{"compound": "Mg2SSe", "space_group": "P-4m2", "system": "+1% biaxial strain in the (100) plane", "method": "TASK", "theoretical band gap [eV]": 4.89}
{"compound": "LaSc2In2N5", "space_group": "C2/m", "system": "on the lattice of YSc2In2N5", "method": "GGA-PBEsol", "theoretical smallest direct gap [eV]": 1.331}
{"compound": "Zr2AlC MAX phase", "space_group": "P63/mmc", "method": "BEEF-vdW", "density of states within about 0.2 eV of the Fermi level [states/eV per atom]": 0.338}
{"compound": "Sn3Si4Ge2C3", "space_group": "Cm", "method": "r²SCAN", "mean distance from Ge to its nearest neighbour [Å]": 2.001, "mean distance from Si to its nearest neighbour [Å]": 2.197}